formula	space group	case	theory	remark	result
Sb6S2Te7	C2/m	(100) surface, 8.3 Å film	HSE12	-	theoretical minimum direct energy gap 1.444 eV
Ni3Pt2	#139	(110) face, thickness t = 7.6 Å	GGA-PBEsol	-	surface energy per unit area 2.3 J m-2
Ag2SiAs2	I-42d	(110) surface, 9.6 Å film	r²SCAN+D3(BJ)-ATM	doubtful: it includes the strain energy of another functional's geometry	surface energy per unit area 0.7 J m-2
antifluorite Mg2Ge	Fm-3m	(111) surface, 7.4 Å film	LDA	doubtful: it includes the strain energy of another functional's geometry	surface energy per unit area 0.7 J m-2
FeAl	Imma	(001) surface, 16.3 Å film	r²SCAN+rVV10	doubtful: the cells may differ in a second way, such as a distortion that only some of them made, so their differences needn't come from the stated change	density of states within about 0.2 eV of the Fermi energy 0.477 states/eV per atom
NiHf2Ge2	#12	-	SG4	-	theoretical band-gap energy 0.0 eV
AgMg5Ba6	#65	-	PET-OMAD-S (machine-learned potential)	without LO-TO splitting	highest-frequency Γ mode without LO–TO splitting 165 1/cm
Al3RhMg3Si2	#157	neutral Mg-on-Al antisite defect (Mg_Al), 54-atom supercell, referenced to the pure elements	MACE-MPA-0 (machine-learned potential)	-	E_form 0.5 eV
Ca2NiO4	Fd-3m	-	N12	-	formation energy per atom -1.6 eV per atom
monoclinic NbAlO4	-	-	PBEsol+DMFT	-	largest local d moment surviving at long times in the paramagnet 0.042 μ_B; maximum instantaneous local moment of a d shell 1.371 μ_B
NbNiO4	#109	(110) face, thickness t = 9.3 Å	r²SCAN	-	surface energy per unit area 0.9 J m-2
Ca2VMnO7	Cm	neutral O vacancy (site 5 of 5), 33-atom cell	OFR2	-	total spin magnetic moment of the cell 8 μ_B; maximum spin magnetic moment on a single atom 2.541 μ_B